Calculated properties

At the HSE06 level, Al₃InGa₄Sb₈ (P1, #1) (remark: doubtful: it includes the strain energy of another functional's geometry) shows a mixing enthalpy with respect to Cm InGaSb₂ and Cm AlGaSb₂ of 2.251 meV/atom.
According to revPBE, AlInGa₂Sb₄ (Cm, #8) (remark: doubtful: it includes the strain energy of another functional's geometry) has a mixing enthalpy with respect to Cm InGaSb₂ and Cm AlGaSb₂ of 2.616 meV/atom.